Calculated properties

PdAg14Au (space group Amm2)
functional: r2SCAN
E_form: -0.03 eV/atom

MoRh6Sn (space group P4/mmm)
functional: r2SCAN
E_form: -0.30 eV/atom

RhCePO (space group P4/nmm)
functional: r2SCAN
E_form: -2.24 eV/atom

Cu7Ni3 (space group C2/m)
functional: r2SCAN
E_form: 0.04 eV/atom

Zn2Pd2La3Si4 (space group Immm)
functional: r2SCAN
E_form: -0.83 eV/atom

Al2Rh2La (space group P4/nmm)
functional: r2SCAN
E_form: -0.94 eV/atom

Ga2Sc (space group Cmmm)
functional: r2SCAN
E_form: -0.57 eV/atom

Ga9PdSc2 (space group P4/mmm)
functional: r2SCAN
E_form: -0.38 eV/atom

Sn2Au4Sb (space group P2_1/m)
functional: r2SCAN
E_form: -0.02 eV/atom

Ba2CuUO6 (space group I4/mmm)
functional: r2SCAN
E_form: -2.83 eV/atom

CrPaAsO6 (space group P-31c)
functional: r2SCAN+U
E_form: -2.33 eV/atom

U3ThCs3Se8 (space group R-3m)
functional: r2SCAN+rVV10
E_form: -1.70 eV/atom

Tl4YCl7 (space group C2/m)
functional: r2SCAN+rVV10
E_form: -1.68 eV/atom

Al3Hf4 (space group P6/mmm)
functional: r2SCAN
E_form: -0.45 eV/atom

ZnRh4La2P3 (space group P-4m2)
functional: r2SCAN
E_form: -1.12 eV/atom

Cs2KSr2Cl7 (space group I4/mmm)
functional: r2SCAN+rVV10
E_form: -2.56 eV/atom

Sn2BrCl3 (space group C2/m)
functional: r2SCAN+rVV10
E_form: -1.07 eV/atom

Ni12YB6 (space group R-3m)
functional: r2SCAN
E_form: -0.40 eV/atom

Pb2AgBaF8 (space group P-1)
functional: r2SCAN
E_form: -2.64 eV/atom

SnNi4Hf (space group F-43m)
functional: r2SCAN
E_form: -0.36 eV/atom

Na2P3 (space group Fmmm)
functional: r2SCAN
E_form: -0.43 eV/atom

rubidium iron feldspar (FeRbSi3O8)
functional: r2SCAN+U
E_form: -2.77 eV/atom

La2Mg4PtAu (space group Amm2)
functional: r2SCAN
E_form: -0.65 eV/atom

Pt9La2Ba (space group R-3m)
functional: r2SCAN
E_form: -0.91 eV/atom